Calculated properties

Calculations on Nb3Ni2Si (Fd-3m) with r2SCAN yield a shear modulus of 64.1 GPa, a Young's modulus of 174 GPa, a Poisson ratio of 0.35, a density of 8.12 g/cm³, a hydrostatic bulk modulus of 199 GPa and a universal anisotropy index of 0.64.

With r2SCAN, we obtain for Y2ZrCo2 (P4/mbm) a states at the Fermi level of 0.94 per eV per atom.

With r2SCAN, we obtain for Sc4In3Ga (P4/mmm) an electrons per atom (filled shells, Ga 4s) of 1.2, a band centre from the Fermi level (filled shells, Ga 4s) of -6.60 eV, an electrons per atom (filled shells, Ga 4p) of 2.5 and a band centre from the Fermi level (filled shells, Ga 4p) of -2.51 eV.

Calculations on C16H12FIO2S (P-1) with r2SCAN+rVV10 yield a quadrupole coupling size (I) of 1771 MHz, a highest NQR line (I) of 530 MHz, a field gradient Vzz (F) of 27.3 ×10²¹ V/m² and a field gradient's asymmetry (F) of 0.17.